DFT results

rutile GeO<sub>2</sub> (P4<sub>2</sub>/mnm, no. 136), Cl-on-O substitution (Cl<sub>O</sub>), net charge +1 e by DFT (r2SCAN) (remark: rough, as an atom is too loosely held to be harmonic) -> smallest eigenvalue of the on-site force-constant matrix of Cl 2.5 eV/Å², on-site IFC of Cl (intermediate axis) 20.9 eV/Å², largest eigenvalue of the on-site force-constant matrix of Cl 35.0 eV/Å²
amorphous Ga-Zn mixed oxide with a molar Ga-to-Zn ratio of 1:1, O atom (bonded to 3 Ga; 3.23 Å from the defect) at an O vacancy (charge 0; the missing O was bonded to 2 Ga and 1 Zn; nearest metals Ga at 1.4 Å, Zn at 1.8 Å, Ga at 2.1 Å, Ga at 3.3 Å and Zn at 3.3 Å) by DFT (r2SCAN) (remark: not checked against measurements; a learned potential made the glass; with the core hole its sign may differ) -> initial-state ΔBE(O 1s) vs. the O mean in the defect-free film 0.08 eV, defect-induced initial-state shift in the O 1s binding energy of the same atom -0.17 eV
β-Si<sub>3</sub>N<sub>4</sub>, N antisite on the Si site (N<sub>Si</sub>), total spin moment of 0 μB in the -3 charge state and 1 μB in the -4 charge state, with a metastable structure in the -3 charge state by DD-r2SCAN (remark: a lower electronic state was found; one charge is never the lowest (negative U); the same atoms are lower as another defect; an unsure charge correction; such values missed their lab check) -> vertical photoionisation energy for electron release from charge state -4 3.71 eV, E<sub>em</sub> for hole capture at q = -4 (vertical, if radiative) 3.24 eV
Σ51 (1 1 10)[1-10] symmetric tilt grain boundary in bcc Ta by RPBE (remark: not checked against measurements) -> W<sub>sep</sub> 3.89 J/m²
gas-phase dissociative ionization e⁻ + ZrCpBr → ZrCp + Br⁺ + 2 e⁻ by ωB97M-V//ωB97X-D3(BJ) (remark: not checked against measurements; a ground state's spin is unsure) -> thermochemical onset at 0 K 16.64 eV
lone titanium atom on a free-standing one-layer 1H-WSe<sub>2</sub> membrane with a top-side Se vacancy dimer by RPBE on r2SCAN+rVV10 geometries (remark: the same calculation in r2SCAN+rVV10 missed its lab check) -> E<sub>sheet</sub> + E<sub>free</sub> atom − E<sub>sheet</sub>+atom at the most stable site 4.74 eV, most favourable site energy, adatom on the perfect sheet taken as zero -3.56 eV
clean monoclinic HfO<sub>2</sub>(001) surface, surface O atom (bonded to H and 2 Hf; donating an H bond to O; level with the adsorbate-free surface's top heavy atom) beside reacted MeOH (split into CH3O (on Hf) and H (on O)), adsorbed at a surface density of 0.95 × 10¹⁴ per cm² by r2SCAN+rVV10 (remark: the surface is metastable, as it has a lower form; other products may be lower) -> O–H bond length 0.97 angstrom, smallest bond length d(O–Hf) 2.07 angstrom, longest O-Hf bond distance 2.20 angstrom, H···A contact length of the donated hydrogen bond (A = O) 1.97 angstrom
MFM capacitor at V = 0 (film: Pca21 Hf<sub>0.5</sub>Zr<sub>0.5</sub>O<sub>2</sub> (111), both electrodes: Ru (0001)), 6 cation planes thick, ordered alloy, hcp Ru strained to fit the film, abrupt single-domain model, polarization counted from cubic fluorite, with 1/2 N added for each outermost cation at its top interface, at the top electrode by LDA on r2SCAN+rVV10 geometries (remark: the same calculation in r2SCAN+rVV10 missed its lab check; includes any change in the interface's bonding) -> change in the interfacial barrier E<sub>C</sub> − E<sub>F</sub> on ferroelectric switching (P away from minus toward the electrode) -0.05 eV
the aqueous cleavage of the Si-N bond of Si(NH2)2F-NHSiH3 (a cluster model of silicon nitride) by NH2O⁻, 3 further explicit waters, etchant at 1 mol/L, associative path by ωB97M-V/SMD//B3LYP-D4 (remark: this method missed its lab check; the vibrations don't confirm a saddle) -> relative electronic energy of the Si–N bond-breaking transition state TS5 (separated reactants as zero) -47.7 kJ mol⁻¹
isolated neutral Ba–Bi diatomic system, lowest state found, referenced to the free atoms by scalar-relativistic PBE0 (remark: not checked against measurements; lacks spin-orbit coupling, which matters here) -> interaction energy ΔE<sub>int</sub> at 2 Å 9.848 eV, interaction energy ΔE<sub>int</sub> at 2.2 Å 3.828 eV, interaction energy ΔE<sub>int</sub> at 2.4 Å 0.789 eV, interaction energy ΔE<sub>int</sub> at 2.6 Å -0.616 eV, interaction energy ΔE<sub>int</sub> at 2.8 Å -1.120 eV
amorphous multicomponent oxide with In, Ga and Zn cations in a mole ratio of 1:3:6, In atom (bonded to 6 O at 2.17 to 2.24 Å), quenched sample no. 1, free of defects by LAK on r2SCAN geometries (remark: such values missed their lab check, which had only other elements; a learned potential made the glass) -> ¹¹⁵In quadrupolar coupling constant C_Q 78 MHz
Si-terminated Mo<sub>3</sub>Si(110) with C at the transition state for inward diffusion, 1.5 C atoms per nm², between the lowest-energy site up to 2.15 Å below the surface and the lowest-energy site 2.15–4.3 Å below it by rev-vdW-DF2 -> vertical position of C above the clean surface's outermost atoms -3.15 angstrom, shortest C–Si distance 1.77 angstrom, shortest C–Mo distance 1.94 angstrom, AIM atomic charge q_C -1.69 e